DFT results

Cd adatom on freestanding h-BN monolayer with one missing hexagonal ring (six atoms) was studied in RPBE on r2SCAN+rVV10 geometries (remark: the same calculation in r2SCAN+rVV10 missed its lab check), where its maximum binding energy over all sites, relative to the free atom (positive = bound) equals 1.49 eV and its energy of the lowest-energy site referenced to the adatom on the pristine sheet equals -1.61 eV.
Within DD-r2SCAN, the vacancy–vacancy complex (V(O)–V(O)) in corundum (aluminum(III) oxide) (ground-state configuration in each charge state) (remark: not checked against measurements) is found to have a V_rel (q = +2, E_F = VBM) of 2.8 Å³, a relaxation volume ΔV_rel of the +2 charge state, Fermi energy at the conduction band edge of 18.9 Å³, a ∂E^f/∂ε_biax, (001) plane, tensile ε > 0, q = +2, E_F = VBM of 95 meV/%, a dE_f/dε for uniaxial stress ∥ [100] (ε > 0 in tension, q = +2, E_F = E_VBM, min. over orientations) of 13 meV/% and a strain coefficient of the formation energy (tension positive) for uniaxial loading along [100] with free lateral relaxation, most positive over orientations, charge +2, Fermi level at E_V of 60 meV/%.
Within transition-state theory on RPBE with PBEsol's prefactor, an adsorbed Ru monomer at a type-B step (triangular microfacet) on Rh(111) (remark: the same calculation in r2SCAN+rVV10 missed its lab check on barriers; the adatom is metastable, as it's lower once it enters or rearranges the surface; functionals disagree on its spin) is found to have a per-path rate constant for interlayer hopping down the step at 25 °C of 2.2e+06 s⁻¹, a per-path rate constant for interlayer hopping down the step at 100 °C of 3.4e+07 s⁻¹, a per-path rate constant for interlayer hopping down the step at 250 °C of 7.4e+08 s⁻¹ and a per-path rate constant for interlayer hopping down the step at 400 °C of 4.1e+09 s⁻¹.
Within PBEsol + Landauer transport, the hcp Ru(0001) / P-3m1 Pt2Al3(11-20) junction (listed bottom to top, 12:2 surface-cell match, strain ≤ 2.1%, close-packed rows parallel) (remark: the same calculation in r2SCAN missed its lab check on sharp joins of pure metals; an idealized interface) is found to have an area-specific resistance of 2.46 fΩ m², a mean electron reflection probability for incidence from the lower Ru of 84.2 %, an average electron reflection probability on incidence from the upper Pt₂Al₃ of 45.5 % and a Landauer–Büttiker conductance per unit area of 0.2638 ×10¹⁵ S/m².
CH3C(CH2)OH adsorbed on Co/Si-terminated CoSi2(110) was studied in detailed balance with unit sticking on r2SCAN+rVV10//rev-vdW-DF2 (remark: the same calculation in rev-vdW-DF2 missed its lab check on binding energies), where its log10 k_des (s⁻¹) at 200 °C equals 2.9, its log10 k_des (s⁻¹) at 300 °C equals 5.6 and its log10 k_des (s⁻¹) at 400 °C equals 7.4.
adsorbed NH on the Ru/Si-terminated (110) surface of CsCl-type RuSi (0.97 nm² surface supercell) was studied in optB88-vdW//rev-vdW-DF2 (remark: not checked against measurements; lies above a mixture of thinner and denser layers in rev-vdW-DF2), where its E_f per adsorbate at 6.2 nm⁻² (average, referenced to NH₃(g) and H₂(g)) equals -0.05 eV and its E_f per adsorbate at 8.2 nm⁻² (average, referenced to NH₃(g) and H₂(g)) equals -0.01 eV.
The reaction MoO2Cl2 → MoOCl2* + O* on bare cubic TaN(100), distorted (1.54 nm² surface unit cell) was studied in optB88-vdW//r2SCAN+rVV10 (remark: not checked against measurements; a structure isn't fully relaxed; its electronic state is in doubt; other bonds change too; the ideal slab's distortion is peculiar to this cell; the product is barely a minimum), where its reaction energy from the separated reactants to the adsorbed products equals -4.85 eV.
Within LAK on r2SCAN geometries, a Zn atom (bonded to 4 O; 2.77 Å from the defect) at interstitial H (charge -1; as a hydroxyl; nearest metals In at 2.5 Å, Zn at 2.6 Å, In at 2.8 Å, Zn at 2.8 Å and Zn at 2.8 Å) in low-density a-InGaZnO₄ (ρ = 4.75 g/cm³) (remark: such values missed their lab check; a learned potential made the glass; metals trap two of the electrons, and in HSE06 such forms are almost never as stable as charge +1; includes a lasting rearrangement of the glass) is found to have a ⁶⁷Zn C_Q of -14.5 MHz.
Within ωB97X-D3(BJ), gaseous NbI2⁺ (triplet, cation of: niobium diiodide) is found to have an E_ZPE of 0.040 eV.
Within PBEsol on r2SCAN geometries, Sc solute atom at an Ru lattice site, coherent TB on (111), in elemental ruthenium (Ru) in Fm3̄m (remark: not checked against measurements; the reference site may not be converged) is found to have a ΔE_seg (site adjacent to the fault plane, nearest position, negative = segregation favored) of 0.193 eV and a minimum segregation energy among sites near the fault, negative if attractive of -0.119 eV.
Within r²SCAN, the N-for-O substitution in amorphous In-Ga oxide with 1 In to every 1 Ga (O site, originally CN = 3 with r(O–In) = 2.05, 2.06, 2.09 Å, E_C − E_F = 0, w.r.t. ½N₂ and ½O₂) (remark: a learned potential made the glass; not checked against measurements, and a related check on crystals missed; one site in one model) is found to have a defect formation energy, q = +1 of 4.76 eV and a defect formation energy, q = -1 of 4.44 eV.
Within a collision-limit estimate on PBE0-D3(BJ), the gas-phase reaction GeMe3I → GeMe3 + I (remark: not checked against measurements) is found to have an upper bound on log10(k∞/s⁻¹) at 200 °C of -17.0, an upper bound on log10(k∞/s⁻¹) at 300 °C of -11.1 and an upper bound on log10(k∞/s⁻¹) at 400 °C of -7.0.
The reaction SiPh(OMe)3 → SiPh(OMe)2* + OMe* (SiPh(OMe)3 = trimethoxy(phenyl)silane) on clean W(110) (1.13 nm² surface unit cell) was studied in RPBE//r2SCAN+rVV10 (remark: r2SCAN+rVV10 missed its lab check on barriers; crowded by its periodic images), where its activation energy E_a referenced to the adsorbed state equals 0.72 eV and its transition-state level, with the zero of energy at the separated reactants equals -0.46 eV.
Within rev-vdW-DF2, Mg-for-W substitution in a freestanding 2H-phase WS₂ monolayer (remark: a lower bound, as the guest's own compounds aren't counted; not checked against measurements) is found to have a W-rich formation energy for charge state q = 0, with magnesium supplied from its hcp metal of 3.24 eV and a S-rich formation energy for charge state q = 0, with magnesium supplied from its hcp metal of 0.75 eV.
dissociative electron ionisation of isolated SnH₃(SH) (products: SnH₃, SH⁺, 2 e⁻) was studied in PBE0-D3(BJ)//ωB97X-D3(BJ) (remark: not checked against measurements), where its thermochemical threshold at 0 K equals 13.43 eV.
Within ωB97X-D3(BJ), gaseous HfCl4(CO)⁺ (doublet, cation of: carbonyltetrachlorohafnium) is found to have a shortest center-to-ligand Hf-Cl distance of 2.275 Å, a longest Hf–Cl distance from the central atom to a ligand of 2.441 Å, a Hf–C interatomic distance of 2.463 Å, a minimum bond angle θ(C–Hf–Cl) of 82 degrees, a ∠(C–Hf–Cl)_max of 147 degrees and a smallest Cl–Hf–Cl bond angle of 65 degrees.
an isolated neutral Rb–Te atom pair (lowest state found, V(r)/(Z_1Z_2e²/4πε_0r)) was studied in scalar-relativistic r2SCAN (remark: not checked against measurements), where its screening function at r = 0.3 Å equals 0.122, its screening function at r = 0.35 Å equals 0.0973, its screening function at r = 0.4 Å equals 0.0770, its screening function at r = 0.45 Å equals 0.0615, its screening function at r = 0.5 Å equals 0.0502 and its screening function at r = 0.6 Å equals 0.0350.
Within r²SCAN, an In atom (neighbours O at 2.04, 2.12, 2.12 and 2.31 Å; H at 1.87 Å; nearest metal Zn at 3.19 Å; 1.87 Å from the defect) at an O vacancy holding one H (charge +1; as H on metal; the missing O was bonded to 3 In and 1 Zn; nearest metals In at 2.0 Å, In at 2.2 Å, Zn at 2.3 Å, In at 2.4 Å and Zn at 3.2 Å) in amorphous oxide with a metal composition of In:Ga:Zn = 4:1:1 (remark: such values missed their lab check, which had only other elements; a learned potential made the glass) is found to have a ¹¹⁵In quadrupolar coupling constant C_Q of -143 MHz and a quadrupole asymmetry parameter η of 0.61.
a wurtzite ZnO (0001) slab model (space group P63mc, 3 cation layers, no substrate) (2×2 in-plane cell, positive termination decorated with F⁻ and negative termination with H⁺, 2 of each per 36 Å²) was studied in one-shot HSE06 on r2SCAN+rVV10 orbitals and geometries (remark: not checked against measurements), where its E_surf (mean of both faces, relative to the crystal and free HF at 0 K) equals 0.27 J m-2 and its energy with respect to bulk wurtzite (P63mc) and gas-phase HF at 0 K equals 101.0 meV per cation.
The etch step (*O)3Si(OH) + H2O(g) + H2O(g) → (*O)2Si(OH)2 + *OH + H2O(g) (H2O breaking the Si-O back bond, with a second H2O as the proton's relay) on amorphous SiO₂ with a surface OH concentration of 4.1 × 10¹⁴ cm⁻² (reaction site: Si, initial bonds to O: 1.60, 1.63, 1.64 and 1.64 Å, bond broken: 1.64 Å, cell area: 1.45 nm²) was studied in transition-state theory on RPBE//r2SCAN+rVV10 (remark: r2SCAN+rVV10 missed its lab check on barriers; a higher saddle may lie on the way; one patch of a glass that a learned potential made; one site of one small amorphous model; the surface is metastable, as it has a lower form), where its log10 of the rate constant in s⁻¹ for passage from the adsorbed state through the TS at 25 °C equals -15.0, its log10 of the rate constant in s⁻¹ for passage from the adsorbed state through the TS at 250 °C equals -3.8 and its log10 of the rate constant in s⁻¹ for passage from the adsorbed state through the TS at 600 °C equals 2.1.
Within ωB97M-V//ωB97X-D3(BJ), the gas-phase reaction HfCpCl3 + SiH3NHSiH3 → Hf(N(SiH3)2)Cl3 + CpH (second reactant: a molecular model of an imide bridge; surface modeled: silicon nitride) (remark: not checked against measurements) is found to have a H(products) − H(reactants) at 298 K of 77.3 kJ mol⁻¹, a molar Gibbs energy change on reaction at 100 °C and a pressure of 1 bar of 81.6 kJ mol⁻¹, a molar Gibbs energy change on reaction at 200 °C and a pressure of 1 bar of 82.9 kJ mol⁻¹, a molar Gibbs energy change on reaction at 300 °C and a pressure of 1 bar of 84.3 kJ mol⁻¹ and a molar Gibbs energy change on reaction at 400 °C and a pressure of 1 bar of 85.7 kJ mol⁻¹.
gaseous Ir(acac)3 (acac: acetylacetonate) was studied in PBE0-D3(BJ), where its Ir–O(ligand) bond length at the Ir centre equals 2.001 Å, its net atomic charge of the central Ir (IAO analysis) equals 1.28 e and its q_Bader of the central Ir equals 1.66 e.
the gas-phase dissociative electron attachment e⁻ + RhClBr2 → RhClBr⁻ + Br was studied in PBE0-D3(BJ)//ωB97X-D3(BJ) (remark: not checked against measurements; a ground state's spin is unsure), where its thermochemical threshold at 0 K equals -1.58 eV.
the gas-phase ion-pair formation e⁻ + GaMe2(NEt2) → GaMe(NEt2)⁺ + CH3⁻ + e⁻ was studied in ωB97M-V//ωB97X-D3(BJ) (remark: not checked against measurements), where its thermochemical threshold at 0 K equals 8.88 eV.
The reaction SiH3(g) + H* → SiH4(g) (abstraction by a radical) at a surface Si atom on Si(110)-H surface (surface cell area 1.25 nm²) was studied in HSE06-D3(BJ)//r2SCAN+rVV10 (remark: not checked against measurements), where its energy of the separated products relative to the separated reactants equals -0.55 eV, its reaction energy to the adsorbed product state, referenced to the separated reactants, before desorption equals -0.78 eV and its desorption energy of the gas-phase product equals 0.23 eV.
The reaction Si-Si + H2O → Si-OH + H-Si of one molecule with one Si-Si bond in SiN:H (Si-rich, amorphous, H content 13 at.%, model Si₅₂N₅₆H₁₆) (at one 2.6 Å bond selected for low transition-state energy, attacked Si coordinated by 2 N and 2 Si, leaving Si by 1 N and 3 Si, its other bonds at 109°, 112° and 126° to the breaking bond) was studied in r2SCAN+rVV10 (remark: the glass is a bond-switching model), where its ΔE_ZPE (free gas + empty glass → pre-reactive complex) equals 0.08 eV, its zero-point vibrational energy (ZPVE) correction to the saddle-point energy relative to the free molecule and the gas-free glass equals -0.01 eV and its ZPE correction to ΔE_rxn (relative to the separated gas molecule and glass) equals 0.06 eV.
the N-for-O substitution in amorphous Ga-Zn oxide with 2 Ga to every 1 Zn (charge -1, as a nitride ion, with N bonded to Ga at 1.83 Å, Ga at 1.91 Å, Zn at 1.94 Å, Zn at 2.20 Å) was studied in r²SCAN (remark: a learned potential made the glass), where its maximum harmonic wavenumber ν̃_max of the defect atoms, host held fixed equals 801 1/cm and its net charge on that N (Bader partitioning) equals -1.58 e.
Within PBE0-D3(BJ) on r2SCAN+rVV10 geometries, the reaction Si-O + NH3 → Si-NH2 + H-O of one molecule with one Si-O bond in fluorosilicate glass (SiOF) with 7% F (modelled as Si36F8O68) (at one 1.62 Å bond picked as typical, with the attacked Si bonded to 4 O, and the leaving O to 2 Si at an angle of 150° to the bond) (remark: not checked against measurements; the glass is a bond-switching model) is found to have an initial-state energy (molecule next to the bond) referenced to the free gas and the bare glass of -0.33 eV.
Within r2SCAN+rVV10, MoOCl4 adsorbed on clean Pt(111) (1.07 nm² surface unit cell) (remark: its electronic state is in doubt) is found to have an adsorption energy for molecular (undissociated) adsorption, negative if favourable of -2.57 eV.
cadmium(II) telluride (CdTe) in F4̄3m (under [111] uniaxial tensile stress) was studied in r²SCAN, where its minimum eigenvalue of the acoustic tensor at 15% tensile strain equals 5.1 GPa.
Within HISS, a regular Ga-O bond near the interface of amorphous Al2O3 on β-Ga2O3(-201) (1.8 Å into the β-Ga2O3 from interface 1, total charge 0, reaction: Ga-O + H2 → Ga-H + H-O) (remark: one path at one site in one model; the products have a lower arrangement; not checked against measurements) is found to have a final-state energy, E_FS, with the bare neutral site and H₂ in the gas phase as the energy zero of 3.08 eV.
Interstitial O in beta-Ga2O3 in C2/m (charge +1, spin 1/2, about C1 symmetry, nucleus: Ga with 6 O at 1.90 to 2.03 Å, 2.0 Å from the atom with the most spin) was studied in DD-PBE0 on HSE06 geometries (remark: the isotropic part lacks core polarization), where its Fermi contact term for ⁶⁹Ga equals -19.9 MHz and its dipolar hyperfine coupling T(⁶⁹Ga) (A∥ = A_iso + 2T) equals 2.27 MHz.